Simulation summary

1. Hf2Mn3Ga [R-3m], -0.5% biaxial strain in the (0001) plane: DFT (PBEsol) volume 14 A^3/atom
2. La2RhGa [P4/mmm]: PET-OMat-S (machine-learned potential) heat of formation -0.6 eV per atom
3. CaSn2Te3 [P-3m1]: DFT (PBEsol) c13 34.42 GPa, c33 67.02 GPa, c44 41.56 GPa, Poisson's ratio νH in the Hill approximation 0.253, longitudinal wave velocity of the polycrystalline aggregate 3.701 km s⁻¹, S-wave velocity of the polycrystalline material 2.127 km s⁻¹
4. CaAl2SeTe3 [P1]: DFT-LDA volume 30 A^3/atom
5. Sc4La3BiO12 [P1]: r2SCAN meta-GGA one-third of the trace of the high-frequency dielectric tensor 4.858, isotropically averaged refractive index n(λ → ∞) 2.204
6. CsLiCdO2 [P3m1]: MACE-MPA-0 (machine-learned potential) Hill shear modulus 24.86 GPa, aggregate Young's modulus Y (VRH) 64.34 GPa, c11 77.70 GPa, c12 28.82 GPa, c13 38.21 GPa, c33 113.9 GPa
7. TaPd [P4/nmm], -1.5% biaxial strain in the (001) plane: HISS volume 16 A^3/atom
8. RhAsS [Pca21]: r2SCAN meta-GGA volume 16 A^3/atom
9. WPt3S8 [P-3m1]: GFN1-xTB (tight binding) (remark: doubtful: it relaxed to a cell whose proportions differ from the given one's by over 8%) volume 17 A^3/atom
10. LiCuGa2SeS3 [Cm]: DFT (PBEsol) S-wave velocity of the polycrystalline material 2.633 km s⁻¹, Debye temperature from elastic constants 325.6 K
11. V3PtN [Pm-3m]: revTPSS volume 12 A^3/atom
12. YRh4CuGa2 [P4/mmm]: r2SCAN meta-GGA average DOS within approximately ±0.2 eV of the Fermi level 0.437 states/eV per atom